First-principles data

Ga1 O6 Y3 (Cmc2₁), under uniaxial strain of +0.5% in the [001] direction by PBEsol (remark: doubtful) -> hole effective mass (harmonic mean over directions) 1.912 m₀
Tl6NbAsSe8 (P-43m), -3% biaxial strain in the (001) plane, other dimensions held by PBE -> hole effective mass (harmonic mean over directions) 0.798 m₀, energy relative to the unstrained structure 8.843 meV atom⁻¹, ⟨σ_∥⟩ (tension positive) -1.496 GPa
WMoO6, sheet by WC -> hole effective mass (harmonic mean over directions) 1.226 m₀
Ge3 Pb1 Te4 (Pm) by r2SCAN+rVV10 (remark: doubtful: the gap is so narrow that the bands may be inverted) -> hole effective mass (harmonic mean over directions) 0.215 m₀
Al1 B4 Ga3 N4 P4 (P6̄m2), +3% biaxial strain parallel to (0001) by PBE+D3(BJ) (remark: doubtful: the gap is so narrow that the bands may be inverted) -> hole effective mass (harmonic mean over directions) 1.126 m₀
Hf3 N8 Si3 (R3) by PBEsol -> hole effective mass (harmonic mean over directions) 1.490 m₀
corundum-type In2O3 (R-3c), +1% biaxial strain in the (10-10) plane by PBE (remark: doubtful) -> hole effective mass (harmonic mean over directions) 1.626 m₀
PbS (Fm-3m), on the lattice of BaS by PBEsol -> hole effective mass (harmonic mean over directions) 0.254 m₀ [experiment: unstrained PbS (halite, Fm-3m): hole mass = 0.1 m_e (density-of-states)]
PbSi2N4 (P21/m) by PBE -> hole effective mass (harmonic mean over directions) 1.431 m₀
perovskite potassium zinc fluoride (Pm3̄m) by rSCAN (remark: doubtful) -> hole effective mass (harmonic mean over directions) 1.175 m₀
Cd1 O2 Sn1 (P2₁/m), under 8 GPa pressure by mBJ -> hole effective mass (harmonic mean over directions) 0.729 m₀
rock salt magnesium oxide by PBEsol -> hole effective mass (harmonic mean over directions) 0.838 m₀
SrPbZr2O6 (P4/mmm) by optB88-vdW (remark: doubtful) -> hole effective mass (harmonic mean over directions) 1.579 m₀
PZT 50/50 (Amm2) by PBE -> hole effective mass (harmonic mean over directions) 0.543 m₀
Hf1 Pt1 S4 (P2/m) by rev-vdW-DF2 (remark: doubtful) -> hole effective mass (harmonic mean over directions) 0.581 m₀
tin monoxide (Cmc2₁), under 2 GPa pressure by PBE+D3(BJ) -> hole effective mass (harmonic mean over directions) 0.919 m₀
B5 In1 N6 (P6̄2m), under 2 GPa pressure by GFN1-xTB (tight binding) (remark: doubtful) -> hole effective mass (harmonic mean over directions) 1.174 m₀
Sc3In2N5 (I4/mmm), +2.25% uniaxial strain along [001] by PBE -> hole effective mass (harmonic mean over directions) 0.524 m₀, energy relative to the unstrained structure 3.831 meV atom⁻¹, uniaxial stress σ (positive in tension) 4.469 GPa
alpha-SnS (Pnma), +0.5% uniaxial strain along [001] by rev-vdW-DF2 -> hole effective mass (harmonic mean over directions) 0.302 m₀, energy relative to the unstrained structure 0.031 meV atom⁻¹, uniaxial stress σ (positive in tension) 0.117 GPa [experiment: unstrained SnS (orthorhombic, Pnma): hole mass = 0.95 m_e (density-of-states)]
ordered Ge₀.₂₅Si₀.₇₅O₂ (P312) by PBEsol (remark: doubtful) -> hole effective mass (harmonic mean over directions) 2.134 m₀
aluminum niobate (P4̄m2) by PBE (remark: doubtful) -> hole effective mass (harmonic mean over directions) 1.040 m₀
vacancy-ordered double perovskite cesium hexachloroplatinate (Fm3̄m), +1.5% biaxial strain parallel to (001) by WC (remark: doubtful) -> hole effective mass (harmonic mean over directions) 3.278 m₀
Mg1 Mn3 Se4 (P4̄m2) by LDA (remark: doubtful) -> hole effective mass (harmonic mean over directions) 2.222 m₀
antimonselite (antimony selenide), under biaxial strain of +3% in the (100) plane, other dimensions fixed by PBE+D3(BJ) -> hole effective mass (harmonic mean over directions) 0.491 m₀, energy relative to the unstrained structure 12.85 meV atom⁻¹, ⟨σ_∥⟩ (tension positive) 2.428 GPa
Al1 Ga1 P1 Sb1 (Pmm2) by SCAN -> hole effective mass (harmonic mean over directions) 0.181 m₀
GeZr2O6 (C222) by optB88-vdW (remark: doubtful) -> hole effective mass (harmonic mean over directions) 3.284 m₀
yttrium niobate (P4̄m2), under 10 GPa pressure by SCAN -> hole effective mass (harmonic mean over directions) 1.335 m₀
niobium oxyphosphate (P4/nmm), sheared by +2.25% between the [001] and [100] axes by PBEsol -> hole effective mass (harmonic mean over directions) 2.139 m₀
PbHg3Zn2S6 (P3m1) by PW91 (remark: doubtful: the gap is so narrow that the bands may be inverted) -> hole effective mass (harmonic mean over directions) 0.252 m₀
Cs2 O12 Sr1 V4 (P4/mmm) by r2SCAN -> hole effective mass (harmonic mean over directions) 2.828 m₀
Ba1 O6 Sr1 Zr2 (R3m) by PBEsol (remark: doubtful) -> hole effective mass (harmonic mean over directions) 1.330 m₀
high cristobalite (silica) by PBEsol (remark: doubtful) -> hole effective mass (harmonic mean over directions) 1.549 m₀